Computed values

Calculations on GeSi₃ [P4̄m2] with HSE06 yield a computed E_gap of 0.96 eV.